| formula | space group | case | functional | remark | net magnetic moment μ [μB/atom] |
|---|---|---|---|---|---|
| FePt2 | I41/amd | (001) surface, 23.0 Å film | HSE06 | doubtful: the cells may be in different spin or electronic states, so their differences needn't come from the stated change | 1.41 |
| HfTa2Mn3 intermetallic | P4/mmm, #123 | (110)-oriented surface, 4.3 Å slab | r2SCAN | - | 0.96 |
| Co3Al intermetallic | Fm-3m, #225 | (110)-oriented surface, 5.9 Å slab | HSE06 | doubtful: the cells may be in different spin or electronic states, so their differences needn't come from the stated change | 1.31 |
| U2PtC2 | I4/mmm | (110) surface, 7.4 Å film | PBEsol | - | 0.58 |
| FeCuAl | P4/nmm | - | PBEsol | - | 0.62 |
| calcium iron silicide (CaFe2Si2) | Fmmm, #69 | - | AM05+U | - | 0.25 |
| MoCo5 intermetallic | P-62m, #189 | (10-10)-oriented surface, 11.3 Å slab | PBEsol | - | 0.76 |
| indium chromium oxide (InCrO3) | R-3, #148 | - | HSE06 | - | 0.60 |
| NpO2F2 | R-3m, #166 | - | rev-vdW-DF2+SOC | - | 0.15 |
| manganese cobalt germanide (MnCoGe) | Pnma, #62 | (001)-oriented surface, 14.0 Å slab | PBEsol | - | 1.24 |
| CoRu3Cu3 intermetallic | Imm2, #44 | - | PBEsol | - | 0.19 |
| FePt2Ni8 | - | (100) film, about 12 Å thick (on the ordered crystal's own axes), with Pd for the outermost Pt | HSE12s | - | 1.04 |
| cesium ruthenium oxide (Cs4RuO4) | I4/m, #87 | (100)-oriented surface, 17.0 Å slab | r2SCAN+D3(BJ) | not the ground state | 0.22 |
| francium rubidium manganese fluoride (FrRbMnF6) | F-43m, #216 | (110)-oriented surface, 12.5 Å slab | HISS | - | 0.33 |
| tetrataenite (FeNi) | - | (110)-oriented surface, 10.5 Å slab | PBEsol | - | 1.67 |
| magnesium ruthenium cobalt carbide (MgRuCo2C) | P4/mmm, #123 | - | r2SCAN | - | 0.40 |